Computed values

r2SCAN+rVV10 run on amorphous Ta53Si25Sr22 oxide (remark: a learned potential made the glass) finished: mass per unit volume = 5.934 g cm⁻³, Young modulus = 71.800 GPa, average cation CN = 5.591, mean bond length ⟨d⟩ = 2.092 Å, ΔE_form = -3.092 eV atom⁻¹